DFT results

| crystal | symmetry | system | functional | remark | defect formation energy [eV] |
|---|---|---|---|---|---|
| ordered PbSe$_{0.75}$Te$_{0.25}$ | I4/mmm | neutral Te$_{i}$ defect, 32-atom cell, from the pure elements | PBEsol | - | 2.2 |
| ordered HfSe$_{1.5}$Te$_{0.5}$ | P2/m | neutral Te$_{Se}$ defect (site 3 of 3), 24-atom cell, from the pure elements | vdW-DF-cx | doubtful: it includes the strain energy of another functional's geometry | 0.8 |
| PdPtHfSc | F-43m | neutral Vac$_{Pt}$ defect, 32-atom cell, from the pure elements | optB86b-vdW | doubtful: it includes the strain energy of another functional's geometry | 3.3 |
| AgSbO3 | C2/m | neutral Ag-on-Sb antisite, 30-atom cell, from the pure elements | PBEsol | - | 5.8 |
| AlAgPdPt | P4mm | neutral Pd$_{Ag}$ defect, 32-atom cell, from the pure elements | PET-OMAD-S (machine-learned potential) | - | 0.0 |
| Ga$_{6}$Cu$_{4}$La | P-6m2 | neutral La$_{Cu}$ defect (8-fold site), 33-atom cell, from the pure elements | HSE06 | doubtful: it includes the strain energy of another functional's geometry | 2.4 |
| Ga$_{2}$InP$_{3}$ | P2 | neutral Ga$_{P}$ defect (next to 2 Ga and 2 In), 24-atom cell, from the pure elements | PBEsol | doubtful | 1.9 |
| CaCu3Sn4O12 | Im-3 | neutral O vacancy, 40-atom cell, from the pure elements | SevenNet-0 (machine-learned potential) | - | 3.1 |
| scheelite-type yttrium orthovanadate | - | neutral Y$_{V}$ defect, 24-atom cell, from the pure elements | r2SCAN | doubtful | 3.6 |
| MgHg4Zn3S8 | P3m1 | neutral S vacancy (site 2 of 8), 48-atom cell, from the pure elements | PBEsol | - | 2.5 |
| MoTa$_{7}$ | P2/m | neutral Mo$_{Ta}$ defect (site 2 of 4), 32-atom cell, Ta-rich | PBEsol | - | -0.1 |
| Sn$_{2}$Pd$_{6}$Te | P-62m | neutral Vac$_{Pd}$ defect (12-fold site), 27-atom cell, from the pure elements | r2SCAN | - | 0.7 |